At the r2SCAN+U level, RbPb2MoF8 (space group P2/m) shows a magnetic moment per atom of 0.00 μB/atom.
At the DFT-r2SCAN level, Ni3Pt3Ga2 (space group Pmmm) shows a magnetic moment per atom of 0.23 μB/atom.